First-principles data

When the C54 TiSi2(001)-on-C54 TiSi2(001) contact with 6.8 × 10¹⁴ atoms cm⁻² of interfacial oxygen (order: bottom to top, close-packed rows: parallel, axis convention: a < b < c) is calculated with r²SCAN (remark: an idealized interface; a lower structure may exist), the q_Bader(O), interlayer average is -1.58 e, the nearest-neighbor O-Si distance (shortest) is 1.67 angstrom and the nearest-neighbor O-Ti distance (shortest) is 1.99 angstrom.

When Ti in place of one Co atom in the top plane of the ferromagnetic Co(0001) surface is calculated with rev-vdW-DF2, the height of Ti relative to the top atomic plane of the clean surface is 0.22 angstrom, the displacement Δr of Ti from its nominal lattice site is 0.22 angstrom, the d_min(Ti–Co) is 2.52 angstrom, the net Bader charge of Ti is 1.12 e, the change in the slab's magnetic moment is -4.5 μB and the maximum host-atom displacement is 0.04 angstrom.

We ran r²SCAN on Ce-doped tetragonal HfO2 (P42/nmc) with 6.25% of the cation sites substituted (polar-phase (111) in-plane lattice, ε∥ = 0%, this phase in its lowest-energy epitaxial orientation, single quasirandom Hf30Ce2O64 supercell) (remark: the same calculation in r2SCAN+rVV10 missed its lab check; functionals disagree widely) and found that its mean static dielectric constant at fixed strain is 119.1, its static permittivity normal to the film at fixed strain, with its fourfold axis at about 55° to the film's normal is 140.2, its minimum principal value of the static relative permittivity tensor at fixed strain is 18.3, its middle principal static relative permittivity at fixed strain is 134.0 and its maximum principal value of the clamped static dielectric tensor (constant strain) is 205.1.

We ran a collision-limit estimate on r2SCAN-D4//PBE0-D3(BJ) on the gas-phase reaction TaEt2 → TaEt + Et (remark: not checked against measurements) and found that its upper-bound log10 k(p→∞) at 200 °C, with k in s⁻¹ is -12.8, its upper-bound log10 k(p→∞) at 300 °C, with k in s⁻¹ is -7.1 and its upper-bound log10 k(p→∞) at 400 °C, with k in s⁻¹ is -3.1.

When an isolated pair of neutral Te and La atoms (lowest electronic state found, classical scattering by the repulsive part of the potential, by centre-of-mass energy) is calculated with scalar-relativistic LDA (remark: not checked against measurements), the momentum-transfer cross section at 100 eV is 6.30 Å², the momentum-transfer cross section at 300 eV is 3.90 Å², the momentum-transfer cross section at 1000 eV is 2.14 Å² and the momentum-transfer cross section at 3000 eV is 1.14 Å².

We ran optB88-vdW//rev-vdW-DF2 on CH3CH2CH2C* on Si-terminated Mo3Si(110) (remark: the same calculation in rev-vdW-DF2 missed its lab check) and found that its formation energy (reference species: CH4(g), H2(g)) is 2.86 eV.

We ran r²SCAN on C on O's site next to Si on Hf's site in monoclinic HfO2 in P21/c (charge -2, at a 4-fold site of O, C1 symmetry, local vibrational mode: the highest of 2, mainly a stretch of O-Si) (remark: its lab check passed, but had no case like this) and found that its harmonic vibrational frequency shift on substituting ³⁰Si for the defect's ²⁸Si is -4.1 cm⁻¹ and its change in harmonic vibrational frequency on ¹⁸O labelling of one ¹⁶O lying 1.67 Å from the Si of the defect is -37.1 cm⁻¹.

We ran rev-vdW-DF2//r2SCAN+rVV10 on MoO2Cl2 adsorbed on a full inhibitor layer of CF3COOH (bound by CF3COOH + OH* → C2O2F3* + H2O; 3.4 per nm²), less one molecule per cell, on non-crystalline SiO2 with 4.1 surface OH groups per square nanometer (1.45 nm² surface unit cell) (remark: not checked against measurements; one patch of a glass that a learned potential made; the slab has a lower form) and found that its adsorption energy of the intact molecule, negative when bound is -0.56 eV.

When Pd on Si's site in diamond cubic Si in Fd-3m (charge -1, spin 1/2, about C1 symmetry, nucleus: Si with 3 Si at 2.34 to 2.37 Å and 1 Pd at 2.35 Å, 2.35 Å from the atom with the most spin) is calculated with HSE (remark: not the lowest state that a search found; the ground state is unsure; rough, as it's sensitive to the k-mesh; the isotropic part lacks core polarization), the smallest-magnitude principal value of the ²⁹Si hyperfine tensor is -127 MHz, the ²⁹Si A-tensor principal component of second-largest magnitude is -129 MHz and the silicon-29 hyperfine interaction along the principal axis of strongest coupling is -188 MHz.

When the vapor-phase oxidative addition (OA) step PtCl2(CO) + SiH2Cl2 → Pt(SiH2Cl)Cl3(CO) is calculated with ωB97X-D3(BJ) (remark: a species has a lower, rearranged form), the entropy of reaction at 298 K and 1 bar is -171.1 J/(mol K) and the zero-point energy correction to the reaction enthalpy is 4.0 kJ/mol.

When an interstitial boron atom (B_i) in CdI2-type HfS2 (under the most favourable growth conditions for the dopant, Δμ_B = -0.16 eV relative to the elemental phase) is calculated with r2SCAN+rVV10 with HSE06 band edges (remark: a lower state may be missing; not checked against measurements), the ΔEf(q = -1) with the Fermi energy at the VBM is 6.08 eV.

When the formation of the N2⁺/Ru(CO)4⁻ ion pair in electron collisions with free Ru(CO)4(N2) molecules is calculated with r2SCAN-D4//ωB97X-D3(BJ) (remark: not checked against measurements), the reaction threshold energy from thermochemistry at 0 K is 13.87 eV.

When an In atom (bonded to 6 O; 2.97 Å from the defect) at interstitial H (charge +1; as a hydroxyl; nearest metals Ga at 2.6 Å, Zn at 2.7 Å, In at 2.7 Å, In at 3.0 Å and In at 3.0 Å) in amorphous InGaZnO4 generated with a cooling rate of 270 K/ps is calculated with r²SCAN (remark: such values missed their lab check, which had only other elements; a learned potential made the glass; includes a lasting rearrangement of the glass), the ¹¹⁵In nuclear quadrupole coupling constant (C_Q) is 134 MHz and the electric field gradient asymmetry parameter is 0.69.

We ran ωB97M-V//ωB97X-D3(BJ) on gas-phase negative ion formation via e⁻ + CoHF2 → CoHF⁻ + F (remark: not checked against measurements) and found that its reaction threshold energy from thermochemistry at 0 K is 1.92 eV.

When the vapor-phase oxidative addition (OA) step MoCl4 + H2O → MoH(OH)Cl4 is calculated with ωB97M-V//ωB97X-D3(BJ) (remark: this method missed its lab check on activation energies), the enthalpic barrier at 298 K from infinitely separated reactants along the singlet reaction path is 220.2 kJ/mol.

When CH3CCH(a) → CH2CCH(a) + H(a) on the Mo(111) facet is calculated with rev-vdW-DF2 (remark: this method missed its lab check), the forward activation barrier from the adsorbed reactant is 0.46 eV and the ETS − E(gas-phase reactant) is -2.73 eV.